PBE0 run on Hf2SnSiO8 in I-4m2, +3% biaxial strain in the (001) plane finished: calculated band gap Eg = 6.07 eV
PBE run on HfNbGe2O8 in P-4m2 finished: calculated band gap Eg = 0.00 eV
HSE06@PBE run on B2NP in P-6m2 finished: calculated band gap Eg = 0.67 eV
PBEsol run on NbMo in Cmm2, -1% equibiaxial strain in (001) finished: calculated band gap Eg = 0.00 eV